First-principles data

We ran r2SCAN+rVV10 on wurtzite GaN with Lu on 8.33% of the cation sites ((0001) film at -3% biaxial strain, one quasi-random Ga44Lu4N48 cell) and found that its average Bader charge of Ga is 1.66 e, its average Bader charge of Lu is 1.93 e and its average Bader charge of N is -1.69 e.
We ran r2SCAN+rVV10 on wurtzite GaN with compensating vacancies on 4.17% of the cation sites and compensating vacancies on 4.17% of the N sites (stress-free, Ga46N46 cell) and found that its average Bader charge of Ga is 1.66 e and its average Bader charge of N is -1.66 e.
When layered hexagonal (held flat) GaN with Ca on 4.17% of the cation sites and Zr on 4.17% of the cation sites (stress-free, one quasi-random Ga44Ca2Zr2N48 cell) is calculated with r2SCAN+rVV10, the average Bader charge of Ga is 1.69 e, the average Bader charge of Ca is 1.42 e, the average Bader charge of Zr is 2.34 e and the average Bader charge of N is -1.71 e.
When wurtzite GaN with Ca on 8.33% of the cation sites and Zr on 8.33% of the cation sites (stress-free, one quasi-random Ga40Ca4Zr4N48 cell) is calculated with r2SCAN+rVV10, the average Bader charge of Ga is 1.65 e, the average Bader charge of Ca is 1.46 e, the average Bader charge of Zr is 2.31 e and the average Bader charge of N is -1.68 e.
We ran r2SCAN+rVV10 on P42/nmc tetragonal ZrO2, Ga on 12.5% of cation sites, compensating O vacancies on 3.12% of O sites (coherent with the (111) plane of the polar phase at +2% biaxial strain, in its own most stable orientation, one SQS supercell (Zr28Ga4O62)) (remark: the tetragonal cell is distorted, and is tetragonal only on average) and found that its average Bader charge of Ga is 1.98 e, its average Bader charge of Zr is 2.69 e and its average Bader charge of O is -1.34 e.
When wurtzite GaN with Sc on 41.7% of the cation sites ((0001) film at +3% biaxial strain, one quasi-random Ga28Sc20N48 cell) is calculated with r2SCAN+rVV10, the average Bader charge of Ga is 1.63 e, the average Bader charge of Sc is 1.90 e and the average Bader charge of N is -1.74 e.
When zinc blende GaN with Gd on 4.17% of the cation sites (stress-free, one quasi-random Ga46Gd2N48 cell) is calculated with r2SCAN+rVV10, the average Bader charge of Ga is 1.65 e, the average Bader charge of Gd is 1.89 e and the average Bader charge of N is -1.66 e.
We ran r2SCAN+rVV10 on wurtzite Ga0.75Sc0.25N doped with 12.5% Gd on the cation sites (cell and ions relaxed to zero stress, single Ga30Sc12Gd6N48 SQS cell) and found that its average Bader charge of Ga is 1.63 e, its average Bader charge of Gd is 1.89 e, its average Bader charge of Sc is 1.89 e and its average Bader charge of N is -1.73 e.
We ran r2SCAN+rVV10 on wurtzite GaN doped with 33.3% La on the cation sites (cell and ions relaxed to zero stress, single Ga32La16N48 SQS cell) and found that its average Bader charge of Ga is 1.59 e, its average Bader charge of La is 1.82 e and its average Bader charge of N is -1.67 e.
When wurtzite-structure GaN containing 25 at.% zinc and 25 at.% zirconium relative to total cations (cell and ions relaxed to zero stress, single Ga24Zn12Zr12N48 SQS cell) is calculated with r2SCAN+rVV10, the average Bader charge of Ga is 1.65 e, the average Bader charge of Zn is 1.10 e, the average Bader charge of Zr is 2.30 e and the average Bader charge of N is -1.67 e.
When wurtzite GaN with Gd on 8.33% of the cation sites ((0001) film at +3% biaxial strain, one quasi-random Ga44Gd4N48 cell) is calculated with r2SCAN+rVV10, the average Bader charge of Ga is 1.64 e, the average Bader charge of Gd is 1.93 e and the average Bader charge of N is -1.66 e.
We ran r2SCAN+rVV10 on wurtzite-structure GaN containing 8.33 at.% strontium and 8.33 at.% tin relative to total cations (cell and ions relaxed to zero stress, single Ga40Sr4Sn4N48 SQS cell) and found that its average Bader charge of Ga is 1.64 e, its average Bader charge of Sr is 1.45 e, its average Bader charge of Sn is 2.04 e and its average Bader charge of N is -1.66 e.
When monoclinic (P21/c) HfO2 with Ga on 18.8% of the cation sites and compensating vacancies on 4.69% of the O sites (stress-free, one quasi-random Hf26Ga6O61 cell) is calculated with r2SCAN+rVV10, the average Bader charge of Ga is 2.00 e, the average Bader charge of Hf is 2.71 e and the average Bader charge of O is -1.35 e.
When (Zn, Ta)-codoped GaN in the rocksalt structure (8.33% and 4.17% of cation sites, respectively) (cell and ions relaxed to zero stress, single Ga42Zn4Ta2N48 SQS cell) is calculated with r2SCAN+rVV10, the average Bader charge of Ga is 1.75 e, the average Bader charge of Ta is 2.68 e, the average Bader charge of Zn is 1.22 e and the average Bader charge of N is -1.75 e.
We ran r2SCAN+rVV10 on wurtzite GaN with In on 33.3% of the cation sites ((0001) film at 0% biaxial strain, one quasi-random Ga32In16N48 cell) and found that its average Bader charge of Ga is 1.66 e, its average Bader charge of In is 1.56 e and its average Bader charge of N is -1.63 e.
When Pca2₁ Hf0.5Zr0.5O2 with 6.25% Ga on cation sites, compensated by vacancies on 1.56% of O sites (coherent with the (001) plane of the polar phase at +3% biaxial strain, in its own most stable orientation, one SQS supercell (Hf15Zr15Ga2O63)) is calculated with r2SCAN+rVV10, the average Bader charge of Ga is 2.00 e, the average Bader charge of Hf is 2.73 e, the average Bader charge of Zr is 2.69 e and the average Bader charge of O is -1.35 e.